Q: What does r2SCAN give for Ca3P4 (space group Fdd2)?
A: The energy of formation is -1.12 eV per atom.

Q: What does PBE+D3 give for CuAu-ordered GaInP2 (remark: doubtful: it includes the strain energy of another functional's geometry)?
A: The energy of formation is -0.33 eV per atom.

Task: estimate the PBE result for Ga2NiGd (space group Cmmm).
Answer: energy of formation -0.64 eV per atom

Q: What does PBE give for delta-niobium nitride (remark: doubtful: it includes the strain energy of another functional's geometry)?
A: The energy of formation is -0.99 eV per atom.
Experiment gives NbN (ε, hexagonal, P63/mmc) a formation enthalpy of -236.6 kJ/mol.

Task: estimate the LDA result for ScAlN2 (space group P4/mmm).
Answer: energy of formation -1.79 eV per atom

Task: estimate the PBE result for Sn3Mn4MgK2 (space group I4/mmm).
Answer: energy of formation 0.09 eV per atom

Task: estimate the r2SCAN result for PtIrMo5Nb (space group Pmm2).
Answer: energy of formation -0.17 eV per atom

Q: What does PET-OMAD-S (machine-learned potential) give for BiIn2Au3 (space group C2/m)?
A: The energy of formation is -0.04 eV per atom.